formula, symmetry, system, theory, mean separation of the defect's hydrogen atom from 3 neighbouring magnesium atoms [Å], length of the defect's F-H bond [Å]
cubic MgO (magnesium oxide), #225, "interstitial H atom complexed with F substituting for O (H(i)–F(O)), 0 charge state, C_3v configuration", HSE06 at r²SCAN's lattice, 1.765, 1.887